First-principles data

When Ba2Ag2SeS2 (C2/m) is calculated with r²SCAN + SOC, the SOC-induced valence-band spin splitting is 0.00 meV, the spin-splitting coefficient α_VB is 0.00 eV Å, the energy separation of the spin-split conduction bands is 0.00 meV and the SOC-induced spin-splitting parameter α (conduction band) is 0.00 eV Å.
When MoSAt (F-43m) is calculated with r²SCAN + SOC, the SOC-induced valence-band spin splitting is 99 meV, the energy separation of the spin-split conduction bands is 6 meV and the SOC-induced spin-splitting parameter α (conduction band) is 0.21 eV Å.
We ran r²SCAN + SOC on CeAgCl5 (C2/c) and found that its SOC-induced valence-band spin splitting is 0.00 meV, its spin-splitting coefficient α_VB is 0.00 eV Å, its energy separation of the spin-split conduction bands is 0.00 meV and its SOC-induced spin-splitting parameter α (conduction band) is 0.00 eV Å.
When Al2Se3 (Cc) is calculated with r²SCAN + SOC, the SOC-induced valence-band spin splitting is 4 meV and the energy separation of the spin-split conduction bands is 0.00 meV.
We ran r²SCAN + SOC on YNbO2(SeO3)2 (Cmce) and found that its SOC-induced valence-band spin splitting is 0.00 meV, its spin-splitting coefficient α_VB is 0.00 eV Å, its energy separation of the spin-split conduction bands is 0.00 meV and its SOC-induced spin-splitting parameter α (conduction band) is 0.00 eV Å.
When Pb2P2O7 (P-1) is calculated with r²SCAN + SOC, the SOC-induced valence-band spin splitting is 0.00 meV, the spin-splitting coefficient α_VB is 0.00 eV Å, the energy separation of the spin-split conduction bands is 0.00 meV and the SOC-induced spin-splitting parameter α (conduction band) is 0.00 eV Å.
We ran r²SCAN + SOC on SrPH (P21/m) and found that its SOC-induced valence-band spin splitting is 0.00 meV, its spin-splitting coefficient α_VB is 0.00 eV Å, its energy separation of the spin-split conduction bands is 0.00 meV and its SOC-induced spin-splitting parameter α (conduction band) is 0.00 eV Å.
We ran r²SCAN + SOC on C12H4N2S2 (P-1) and found that its SOC-induced valence-band spin splitting is 0.00 meV, its spin-splitting coefficient α_VB is 0.00 eV Å, its energy separation of the spin-split conduction bands is 0.00 meV and its SOC-induced spin-splitting parameter α (conduction band) is 0.00 eV Å.
When C14H16CdN10O8 (P-1) is calculated with r²SCAN + SOC, the SOC-induced valence-band spin splitting is 0.00 meV, the spin-splitting coefficient α_VB is 0.00 eV Å, the energy separation of the spin-split conduction bands is 0.00 meV and the SOC-induced spin-splitting parameter α (conduction band) is 0.00 eV Å.
When C7H16N2O4 (P21) is calculated with r²SCAN + SOC, the SOC-induced valence-band spin splitting is 6 meV and the energy separation of the spin-split conduction bands is 0.00 meV.
When FrGaO2 (Ima2) is calculated with r²SCAN + SOC, the SOC-induced valence-band spin splitting is 1 meV, the spin-splitting coefficient α_VB is 0.08 eV Å and the energy separation of the spin-split conduction bands is 0.00 meV.
We ran r²SCAN + SOC on Cu6SnWSe8 (F-43m) and found that its SOC-induced valence-band spin splitting is 0.00 meV and its energy separation of the spin-split conduction bands is 0.00 meV.
When RbIO4 (I41/a) is calculated with r²SCAN + SOC, the SOC-induced valence-band spin splitting is 0.00 meV, the spin-splitting coefficient α_VB is 0.00 eV Å, the energy separation of the spin-split conduction bands is 0.00 meV and the SOC-induced spin-splitting parameter α (conduction band) is 0.00 eV Å.
We ran r²SCAN + SOC on Y2Ti2SiO9 (C2/m) and found that its SOC-induced valence-band spin splitting is 0.00 meV, its spin-splitting coefficient α_VB is 0.00 eV Å, its energy separation of the spin-split conduction bands is 0.00 meV and its SOC-induced spin-splitting parameter α (conduction band) is 0.00 eV Å.
When Nb2Co2AlBi (I-42d) is calculated with r²SCAN + SOC, the SOC-induced valence-band spin splitting is 0.00 meV and the energy separation of the spin-split conduction bands is 1 meV.
We ran r²SCAN + SOC on Sc2Zr5O13 (R3) and found that its SOC-induced valence-band spin splitting is 0.00 meV and its energy separation of the spin-split conduction bands is 0.00 meV.
When C11H14ClN3O3S (P-1) is calculated with r²SCAN + SOC, the SOC-induced valence-band spin splitting is 0.00 meV, the spin-splitting coefficient α_VB is 0.00 eV Å, the energy separation of the spin-split conduction bands is 0.00 meV and the SOC-induced spin-splitting parameter α (conduction band) is 0.00 eV Å.
We ran r²SCAN + SOC on K2Zn(H2P2O7)2·2H2O (P-1) and found that its SOC-induced valence-band spin splitting is 0.00 meV, its spin-splitting coefficient α_VB is 0.00 eV Å, its energy separation of the spin-split conduction bands is 0.00 meV and its SOC-induced spin-splitting parameter α (conduction band) is 0.00 eV Å.
When NaAgSnBr6 (P312) is calculated with r²SCAN + SOC, the SOC-induced valence-band spin splitting is 17 meV, the spin-splitting coefficient α_VB is 0.21 eV Å and the energy separation of the spin-split conduction bands is 0.00 meV.
We ran r²SCAN + SOC on Ca2AsBr (C2/c) and found that its SOC-induced valence-band spin splitting is 0.00 meV, its spin-splitting coefficient α_VB is 0.00 eV Å, its energy separation of the spin-split conduction bands is 0.00 meV and its SOC-induced spin-splitting parameter α (conduction band) is 0.00 eV Å.
When C30H24Cl6N4O8Zn2 (P-1) is calculated with r²SCAN + SOC, the SOC-induced valence-band spin splitting is 0.00 meV, the spin-splitting coefficient α_VB is 0.00 eV Å, the energy separation of the spin-split conduction bands is 0.00 meV and the SOC-induced spin-splitting parameter α (conduction band) is 0.00 eV Å.
When Te2Se (Pnnm) is calculated with r²SCAN + SOC, the SOC-induced valence-band spin splitting is 0.00 meV, the spin-splitting coefficient α_VB is 0.00 eV Å, the energy separation of the spin-split conduction bands is 0.00 meV and the SOC-induced spin-splitting parameter α (conduction band) is 0.00 eV Å.
When Ba7Ti(BO3)6 (R-3) is calculated with r²SCAN + SOC, the SOC-induced valence-band spin splitting is 0.00 meV, the spin-splitting coefficient α_VB is 0.00 eV Å, the energy separation of the spin-split conduction bands is 0.00 meV and the SOC-induced spin-splitting parameter α (conduction band) is 0.00 eV Å.
We ran r²SCAN + SOC on KGaSi3O8 (P-1) and found that its SOC-induced valence-band spin splitting is 0.00 meV, its spin-splitting coefficient α_VB is 0.00 eV Å, its energy separation of the spin-split conduction bands is 0.00 meV and its SOC-induced spin-splitting parameter α (conduction band) is 0.00 eV Å.